Formula & Space group & Case & Method & Remark & Result \\
\hline
tetragonal Ca1 Cu2 Ge1 S4 & I-42m, tetragonal & (100) surface, 5.8 Å thick & r²SCAN+rVV10 & - & surface energy σ 0.8 J/m2 \\
Ca3LaAl8 & R3m & - & DFT (r2SCAN) & - & DOS near E$_F$ (about ±0.4 eV) 0.485 states/eV per atom \\
MnFeCo2Ni4 & P4mm & neutral Fe vacancy, 32-atom cell, from the pure elements & optPBE-vdW & doubtful: it includes the strain energy of another functional's geometry & energy of formation 1.6 eV \\
hexagonal Al3 As1 N2 & P6$_3$mc, hexagonal & Mg$_{\mathrm{Al}}$ center (next to 4 N), 1-in-24 replacement & PET-MAD-S 1.6 (machine-learned potential) & - & energy of substitution -0.5 eV \\
tetragonal Al2 Mg1 Pt5 & I4/mmm, tetragonal & (100) surface, 4.0 Å thick & hybrid DFT (HSE06) & - & calculated electronic band gap 0.0 eV \\
BaPdCuSb2 & P4/nmm & (100) surface, 4.7 Å film & DFT-PBEsol & - & workfunction 3.6 eV \\
monoclinic Ir1 La8 Pt2 Ru1 & P2/m, monoclinic & Ru$_{\mathrm{Pt}}^{0}$ center, calculated in a cell of 24 atoms & DFT (r2SCAN) & - & average outward displacement of the defect's nearest neighbors -0.104 Å; largest displacement of a host atom 0.199 Å \\
Ca4RhAu3 & R-3m & - & MACE-MPA-0 (machine-learned potential) & without LO-TO splitting & ω$_{max}$(Γ) 193 cm^-1 \\
orthorhombic Ge1 Ti3 & Cmcm, orthorhombic & (001) surface, 9.1 Å thick & HSE12s & doubtful: it includes the strain energy of another functional's geometry & surface energy σ 2.2 J/m2 \\
triclinic Ag3 Al4 Zn4 & P-1, triclinic & V$_{\mathrm{Ag}}^{0}$ center (next to 2 Ag, 5 Al and 5 Zn), calculated in a cell of 33 atoms & DFT (r2SCAN) & - & DOS near E$_F$ (about ±0.4 eV) 0.300 states/eV per atom \\
orthorhombic Co4 Ir2 Pt1 & Imm2, orthorhombic & (100) surface, 6.5 Å thick & DFT-PBEsol & - & surface energy σ 2.8 J/m2 \\
monoclinic Ni1 Rh1 Y4 & C2/c, monoclinic & (001) surface, 5.0 Å thick & r²SCAN+rVV10 & - & workfunction 3.0 eV \\
monoclinic Ge3 N8 Si2 Sn1 & C2/m, monoclinic & V$_{\mathrm{Ge}}^{0}$ center (4-fold site), calculated in a cell of 28 atoms & hybrid DFT (HSE06) & doubtful: a hybrid seldom loses a moment, so this one has probably kept a false state from its start & calculated maximum bandgap in the neighbourhood of the Fermi energy 0.609 eV; M$_{tot}$ per cell 0.000 Bohr magnetons; largest atomic spin magnetic moment 0.522 Bohr magnetons \\
tetragonal HgS (mercuric sulfide) & P4$_2$/mnm, tetragonal & V$_{\mathrm{Hg}}^{0}$ center, Hg-rich case, periodic cell with 32 atoms & GAM & - & energy of formation 2.5 eV \\
cubic As1 Fe1 Mn2 & F-43m, cubic & (110) surface, 4.0 Å thick & DFT (r2SCAN) & - & workfunction 4.1 eV \\
tetragonal Co2 Y1 Zr1 & P4/mmm, tetragonal & (110) surface, 6.8 Å thick & DFT-PBEsol & doubtful & largest atomic spin magnetic moment 0.000 Bohr magnetons \\
cubic Au3 Nb1 Te4 & P-43m, cubic & Pb$_{\mathrm{Au}}$ center, 1-in-12 replacement & DFT-PBEsol & - & calculated maximum bandgap in the neighbourhood of the Fermi energy 0.663 eV; calculated highest occupied to lowest unoccupied eigenvalue gap 0.000 eV \\
Au1 Hf1 N1 & - & (010) surface slab, with a thickness of about 10 Å, orientation given in the ordered crystal's own axes & hybrid DFT (HSE06) & - & DOS near E$_F$ (about ±0.2 eV) 0.265 states/eV per atom \\
Mg2Cd3Se2Te3 & Imm2 & (010) surface, 8.9 Å film & DFT-PBEsol & - & surface energy σ 0.3 J/m2 \\
triclinic B2 S5 Sr2 & P1, triclinic & Sb$_{\mathrm{S}}$ center (site 5 of 5), 1-in-20 replacement & DFT-PBEsol & - & M$_{tot}$ per cell 1 Bohr magnetons; largest atomic spin magnetic moment 0.167 Bohr magnetons \\
CaAlF6 & Fm-3m & neutral F vacancy, 32-atom cell, from the pure elements & DFT-PBEsol & - & energy of formation 0.2 eV \\
tetragonal K1 Mn1 Te2 & I-4m2, tetragonal & (100) surface, 4.3 Å thick & vdW-DF-C09 & - & DOS near E$_F$ (about ±0.2 eV) 0.294 states/eV per atom; spin polarization P close to the Fermi level 95.97 %; largest atomic spin magnetic moment 4.062 Bohr magnetons \\
ZrSnSe4 & Pmn21 & sheet, 3 layers & rVV10 & - & DOS near E$_F$ (about ±0.2 eV) 0.324 states/eV per atom \\
orthorhombic Ge3 O8 Sn1 & Cmmm, orthorhombic & F$_{\mathrm{O}}$ center (site 1 of 3), 1-in-16 replacement & DFT (r2SCAN) & - & lattice parameter a 6.455 Å; unit-cell parameter b 6.425 Å; unit-cell parameter c 6.010 Å; ⟨d$_{NN}$⟩ (dopant site, 3-fold coordination) 2.106 Å; relative change in volume per atom 3.614 % \\